First-principles data

P-4m2 Ga2AsP(100) [zincblende (110)]/R-3m RbYS2(11-20) interface by r2SCAN+rVV10 => work of separation 0.665 J/m2, shortest interfacial contact distance 2.37 Å, dipole potential step across the interface 1.67 eV